Q: What does LAK with a full core hole on r2SCAN geometries give for an O atom (neighbours Ga at 1.83 Å (which has 4 O), Zn at 1.96 Å (4 O), In at 2.10 Å (5 O)) in amorphous In-Ga-Zn oxide (In:Ga:Zn = 4:2:3) (defect-free, quenched sample 6, 1 eV broadening, energy scale calibrated to ZnO's measured peak) (remark: such values missed their lab check; a learned potential made the glass)?
A: The O K-edge absorption onset at a cross section of 0.25 Mb is 531.98 eV, the centre of gravity of the oxygen K-edge X-ray absorption spectrum over 528–548 eV is 538.43 eV, the energy position of peak 1 of 4 in the O K-edge X-ray absorption near-edge structure is 535.0 eV, the O K-edge XAS peak position (peak 2 of 4) is 538.4 eV, the O K-edge absorption peak energy (3rd of 4 peaks) is 541.2 eV and the X-ray absorption peak energy E_p (O K edge, 4th of 4 peaks) is 545.4 eV.

Q: What does LAK with a full core hole on r2SCAN geometries give for an O atom (neighbours In at 2.04 Å (which has 5 O), In at 2.12 Å (6 O), In at 2.23 Å (6 O), Zn at 2.25 Å (5 O); 3.05 Å from the defect) at an O vacancy (charge +2; the missing O was bonded to 2 In, 1 Ga and 1 Zn; nearest metals In at 2.3 Å, Zn at 2.5 Å, Ga at 2.8 Å, In at 2.8 Å and Ga at 3.0 Å) in amorphous In-Ga-Zn oxide (In:Ga:Zn = 1:1:2) (1 eV broadening, energy scale calibrated to ZnO's measured peak) (remark: such values missed their lab check; a learned potential made the glass)?
A: The O K-edge absorption onset at a cross section of 0.25 Mb is 531.17 eV, the centre of gravity of the oxygen K-edge X-ray absorption spectrum over 528–548 eV is 538.20 eV, the energy position of peak 1 of 3 in the O K-edge X-ray absorption near-edge structure is 534.1 eV, the O K-edge XAS peak position (peak 2 of 3) is 537.9 eV and the O K-edge absorption peak energy (3rd of 3 peaks) is 541.1 eV.

Task: estimate the r2SCAN with half a core hole result for an O atom (neighbours Ga at 1.85 Å (which has 4 O), Zn at 1.91 Å (4 O), Zn at 2.04 Å (4 O), Zn at 2.09 Å (4 O)) in amorphous Ga-Zn-O with Ga:Zn = 1:5 (defect-free, quenched sample 5, 1 eV broadening, energy scale calibrated to ZnO's measured peak) (remark: such values missed their lab check; a learned potential made the glass).
Answer: O K-edge absorption onset at a cross section of 0.25 Mb 532.78 eV, centre of gravity of the oxygen K-edge X-ray absorption spectrum over 528–548 eV 539.10 eV, energy position of peak 1 of 2 in the O K-edge X-ray absorption near-edge structure 535.2 eV and O K-edge XAS peak position (peak 2 of 2) 538.2 eV

Q: What does LAK with a full core hole on r2SCAN geometries give for an O atom (neighbours In at 2.11 Å (which has 5 O), In at 2.17 Å (5 O), In at 2.17 Å (6 O), In at 2.18 Å (6 O)) in amorphous oxide with a metal composition of In:Ga:Zn = 10:1:1 (defect-free, quenched sample 6, 1 eV broadening, energy scale calibrated to ZnO's measured peak) (remark: such values missed their lab check; a learned potential made the glass)?
A: The O K-edge absorption onset at a cross section of 0.25 Mb is 531.96 eV, the centre of gravity of the oxygen K-edge X-ray absorption spectrum over 528–548 eV is 538.43 eV, the energy position of peak 1 of 4 in the O K-edge X-ray absorption near-edge structure is 533.9 eV, the O K-edge XAS peak position (peak 2 of 4) is 537.8 eV, the O K-edge absorption peak energy (3rd of 4 peaks) is 540.0 eV and the X-ray absorption peak energy E_p (O K edge, 4th of 4 peaks) is 545.4 eV.

Task: estimate the LAK with a full core hole on r2SCAN geometries result for an O atom (neighbours Zn at 1.97 Å (which has 4 O), Zn at 2.13 Å (5 O), In at 2.18 Å (6 O), In at 2.21 Å (5 O)) in amorphous InGaZnO4 (cooled at 3 K/ps) (defect-free, quenched sample 8, 1 eV broadening, energy scale calibrated to ZnO's measured peak) (remark: such values missed their lab check; a learned potential made the glass).
Answer: O K-edge absorption onset at a cross section of 0.25 Mb 531.81 eV, centre of gravity of the oxygen K-edge X-ray absorption spectrum over 528–548 eV 538.29 eV, energy position of peak 1 of 3 in the O K-edge X-ray absorption near-edge structure 533.1 eV, O K-edge XAS peak position (peak 2 of 3) 539.8 eV and O K-edge absorption peak energy (3rd of 3 peaks) 545.1 eV

Q: What does LAK with a full core hole on r2SCAN geometries give for the mean spectrum of 8 random O atoms in amorphous oxide with a metal composition of In:Ga:Zn = 2:1:3 (defect-free, quenched sample 5, 1 eV broadening, energy scale calibrated to ZnO's measured peak) (remark: such values missed their lab check; a learned potential made the glass)?
A: The O K-edge absorption onset at a cross section of 0.25 Mb is 532.04 eV, the centre of gravity of the oxygen K-edge X-ray absorption spectrum over 528–548 eV is 538.50 eV and the O K-edge absorption peak energy (single peak) is 534.3 eV.

Q: What does r2SCAN with half a core hole give for the O atom (of those within 4 Å) whose 1s level changes most at an O vacancy (charge +2) in amorphous Ga-Zn oxide (Ga:Zn = 1:2) (remark: such values missed their lab check; a learned potential made the glass; most sites include a lasting rearrangement of the glass)?
A: The average O K-edge XAS onset for the 6 atoms with 1 Ga and 2 Zn nearest neighbors (σ_abs = 0.25 Mb, 1 eV broadening, calibrated against the measured peak of ZnO) is 531.79 eV, the average O K-edge XAS onset for the 10 atoms with 1 Ga and 3 Zn nearest neighbors (σ_abs = 0.25 Mb, 1 eV broadening, calibrated against the measured peak of ZnO) is 532.15 eV, the spectral center of mass of the oxygen K-edge XAS within 528–548 eV, after 1 eV broadening and alignment to the measured ZnO peak, mean over 31 sites is 538.93 eV, the min E_centroid across 31 sites for O K-edge XAS (528–548 eV, 1 eV broadening, calibrated on the measured ZnO peak) is 538.36 eV, the O K-edge absorption centroid (528–548 eV, 1 eV broadening, calibrated to the measured ZnO peak, maximum over 31 sites) is 539.54 eV and the 1-sigma spread of the intensity-weighted mean energy of the O K-edge absorption over 31 sites is 0.25 eV.

Task: estimate the LAK with a full core hole on r2SCAN geometries result for an O atom (neighbours Ga at 1.84 Å (which has 5 O), Ga at 1.86 Å (5 O), Zn at 2.08 Å (5 O), Zn at 2.09 Å (4 O)) in amorphous oxide with a metal composition of In:Ga:Zn = 1:2:1 (defect-free, quenched sample 5, 1 eV broadening, energy scale calibrated to ZnO's measured peak) (remark: such values missed their lab check; a learned potential made the glass).
Answer: O K-edge absorption onset at a cross section of 0.25 Mb 532.44 eV, centre of gravity of the oxygen K-edge X-ray absorption spectrum over 528–548 eV 539.32 eV, energy position of peak 1 of 2 in the O K-edge X-ray absorption near-edge structure 535.1 eV and O K-edge XAS peak position (peak 2 of 2) 539.6 eV